Calculated properties

amorphous In-Ga-Zn oxide (In:Ga:Zn = 5:1:3), Zn atom (bonded to 4 O; 3.46 Å from the defect) at interstitial H (charge -1; as a hydroxyl; nearest metals Zn at 2.6 Å, Zn at 2.6 Å, In at 2.6 Å, In at 2.6 Å and Ga at 2.7 Å)
functional: r²SCAN
remark: not checked against measurements; a learned potential made the glass; metals trap two of the electrons, and in HSE06 such forms are almost never as stable as charge +1; includes a lasting rearrangement of the glass; without the cell's charged background, about 0.2 eV higher per unit of positive charge; with the core hole its sign may differ
initial-state Zn 1s binding-energy shift (relative to its element's mean in the defect-free film): -0.12 eV
initial-state Zn 1s binding-energy shift (relative to the same atom without the defect): -0.05 eV

trigonal Ni2Al3 in P-3m1, #164, K diffusion via vacancies, substituting for Ni, as a complex with a vacant Ni site
functional: RPBE on r2SCAN geometries
remark: the same calculation in r2SCAN missed its lab check; an upper bound
activation energy of diffusion at a fixed vacancy concentration: 0.36 eV

non-crystalline Ga-Zn oxide of metal composition Ga:Zn = 1:2, H atom (neighbours Ga at 1.58 Å (which has 3 O); nearest O at 2.58 and 2.62 Å) at an O vacancy holding one H (charge -1; as H on metal; the missing O was bonded to 1 Ga and 3 Zn; nearest metals Zn at 1.7 Å, Ga at 1.9 Å, Zn at 1.9 Å, Zn at 2.0 Å and Zn at 3.5 Å)
functional: HSE06 on r2SCAN geometries
remark: such values missed their lab check, which had only other elements; a learned potential made the glass; it may ionize in a larger cell; metals trap two of the electrons, and in HSE06 such forms are almost never as stable as charge +1
quadrupole coupling C_Q of ²H: 0.067 MHz
field-gradient asymmetry η: 0.05

CH3C(C)NH adsorbed on the Pt (111) facet
functional: rev-vdW-DF2
remark: this method missed its lab check
formation energy (against CH4(g), NH3(g) and H2(g)): 2.92 eV

ZrO2(001) (monoclinic, hydroxylated, 7.5 bridging OH/nm²), band of the bend of OH bonded to two Zr (mixed with the antisymmetric Zr-O stretch of OH bonded to two Zr; symmetric Zr-O stretch of OH bonded to two Zr; the 4th highest in wavenumber of 4 such; 5 modes per cell), 1.1 nm² per periodic cell
functional: HSE06-D3(BJ)
remark: not checked against measurements; less sure, as it couples to atoms that were held
infrared intensity (per cell, field normal to the surface): 13 km/mol

otherwise H-covered InN(0001), reaction H2(g) + Cl* → H* + HCl(g) (exchange with a surface group; the molecule's H atom bonds to the surface group's Cl atom, and the rest of the molecule stays on the surface) at a surface In atom, H on three top atoms in four, a neighbouring In bears H, 1.30 nm² cell
functional: ωB97M-V//r2SCAN+rVV10
remark: not checked against measurements; no saddle was found
activation barrier (from the adsorbed state): 1.56 eV

β-Si3N4(0001) with surface densities of 6.0 nm⁻² for NH2 and 6.0 nm⁻² for NH, band of the rock of CH3 bonded to Si (the lower in wavenumber of 2 such; one mode per cell) at the reacting site after the step N-H* + SiMe2(NMe2)2 → N-SiMe2(NMe2)* + HNMe2, 1.5 nm² per periodic cell
functional: PBEsol
remark: not checked against measurements; the product may have lower forms; rough, from few k-points
infrared intensity (per cell, summed over both in-plane directions): 1.3 km/mol

clean CoSi2(111) with the surface stacking sequence Si/Co/Si, surface Co atom (bonded to 7 Si, and to Ti of the adsorbate; 0.6 Å below the adsorbate-free surface's top heavy atom) beside reacted TiI4 (split into I3Ti (on Co and Si) and I (on Co and Si)), at a coverage of 0.91/nm²
functional: r2SCAN ΔSCF on r2SCAN+rVV10 geometries
remark: its lab check passed, but had no case like this; other products may be lower
core-level Co 2p3/2 binding-energy shift (relative to the substrate's own line): -0.10 eV
initial-state part of the Co 2p3/2 shift (relative to the substrate's own line): 0.09 eV
final-state (screening) part of the Co 2p3/2 shift (relative to the substrate's own line): -0.19 eV